Calculated properties

At the r²SCAN+rVV10 level, oxygen-deficient ferroelectric o-phase Hf$_{0.5}$Zr$_{0.5}$O$_{2}$ (Pca2_1), uncompensated, O-site vacancy fraction 1.56% (unstressed, disorder represented by a single Hf$_{16}$Zr$_{16}$O$_{63}$ quasirandom cell) shows a mean Born dynamical charge of Hf of 5.29 e, a mean Born dynamical charge of Zr of 5.21 e and a mean Born dynamical charge of O of -2.67 e.